First-principles data

formula, symmetry, case, method, remark, result, lab value
CdMg2ZnS3Se, "Cm, monoclinic", -, HSE, -, calculated band gap 3.13 eV, -
fluorite-type PtAl2, -, "Sn incorporated on the Al sublattice, 1 in 16", GGA-PBEsol, -, substitution energy 0.71 eV, -
Ni2CdPb, "P-6m2, hexagonal", -, GGA-PBE, -, lattice constant a 5.297 Å; lattice constant c 9.035 Å; density 9.916 g/cm³; mean distance to the nearest neighbour 2.664 Å; mean distance from Cd to its 9 nearest neighbours 2.837 Å, -
3R-MoS2, R3m, "sheet, 4 layers", optB86b-vdW, -, electron effective mass 0.73 electron masses, -
In4Se2TeS, -, isolated sheet, HSE, doubtful, electron affinity 4.06 eV, -
ordered Hf0.5Zr0.5O2, "P21/m, monoclinic", "(010)-oriented surface, 5.4 Å film", GGA-PBE, -, surface energy 1.58 J/m², -
galena (PbS), -, "neutral native S interstitial, 32-atom cell", GGA-PBE, -, largest shift of a host atom 0.998 Å, -
AgAl, "P-6m2, hexagonal", "Si incorporated on the Al sublattice, under -0.8% of biaxial strain in the (0001) plane, 5.56% Si", DFT-LDA, -, lattice constant a 2.874 Å; lattice constant c 4.372 Å; mean distance from the doped site to its 12 nearest neighbours 2.811 Å; change in volume per atom 0.215 %, -
hcp Re, P63/mmc, "(10-10) surface, 11.9 Å film", SevenNet-l3i5 (machine-learned potential), -, surface energy 2.49 J/m², -
Nb4WCN4, "P3m1, trigonal", "S incorporated on the N sublattice (site 2 of 4), 1 in 16", GGA-PBEsol, -, density of states within about 0.4 eV of the Fermi level 0.255 states/eV per atom, -
Ca2N, "R-3m, rhombohedral", "C incorporated on the N sublattice, 25% C", GGA-PBEsol, -, lattice constant a 3.627 Å; mean distance from the doped site to its 6 nearest neighbours 2.453 Å; change in volume per atom 4.894 %, -
YbGePI, "R3m, rhombohedral", "isolated sheet, 2 layers", rev-vdW-DF2, doubtful, work function 5.71 eV, -
As2Sb2SeTe2S3, -, isolated sheet, HSE06@PBE, doubtful, ionization energy 5.42 eV, -
Al2NP, "P3m1, trigonal", -, optB86b-vdW, -, calculated gap between filled and empty levels 0.000 eV, -
Mo4SeS3Te4, -, isolated sheet, GGA-PBEsol, -, lattice constant a 6.659 Å; height between the outermost atoms 3.531 Å, -
GeSb2Te4, "R3m, rhombohedral", "isolated sheet, 1 layer", HSE, "doubtful: the step to a band edge, which was taken from another method's bands, may not hold here", calculated smallest direct gap 0.710 eV, -
rock-salt NaBr, -, -, GGA-PBE, -, lattice constant a 6.022 Å; density 3.129 g/cm³; mean distance to the nearest neighbour 3.011 Å; shortest distance between two atoms 3.011 Å, "a = 5.973 Å (rock salt), density = 3.203 g/cm³ (cubic, 298 K)"
Ti, P6/mmm, "(11-20) surface, 4.6 Å film", PET-MAD-S 1.6 (machine-learned potential), -, surface energy 2.14 J/m², "Ti (phase not stated): mean surface energy = 1.69 J/m² (solid-vapor, at the melting point)"
Rb3Bi, "P63/mmc, hexagonal", "(0001)-oriented surface, 17.4 Å film", GGA-PBE, -, electron affinity 2.15 eV, -
B2 LuAu, "Pm-3m, cubic", "Zr incorporated on the Lu sublattice, 6.25% Zr", WC, -, density of states within about 0.4 eV of the Fermi level 0.586 states/eV per atom, -
tetragonal BiOCl, -, "isolated sheet, 1 layer", r²SCAN+D4, doubtful: it includes the strain energy of another functional's geometry, formation energy -1.45 eV per atom, -
ordered Zn0.25Cd0.75Te, "P-43m, cubic", -, DFT-LDA, doubtful: it includes the strain energy of another functional's geometry, energy of mixing from ZnTe and CdTe in the R3m structure 6.264 meV/atom, -
VTiCN, "R3m, rhombohedral", "(11-20)-oriented surface, 7.3 Å film", vdW-DF2, -, work function 3.75 eV, -
Li2Ga2Se3S, "Cm, monoclinic", "(010)-oriented surface, 9.8 Å film", SevenNet-l3i5 (machine-learned potential), -, surface energy 0.18 J/m², -